DFT results

* clean Rh(111) surface after uptake of 4.0 N atoms/nm², 0.75 nm² cell: RPBE//r²SCAN+rVV10 (remark: its electronic state is in doubt; r2SCAN+rVV10 missed its lab check on level shifts; r2SCAN+rVV10's magnetism here may be an artefact) work function (WF) 5.35 eV, ΔWF vs. unmodified surface 0.36 eV
* W2N in I41/amd, free-standing 0.48 nm diameter [001] nanowire, 12 atoms per repeat, as W8N4: RPBE on rescaled r²SCAN geometries (remark: this method missed its lab check on elements' work functions; counted from a Fermi level inside its gap) WF 3.66 eV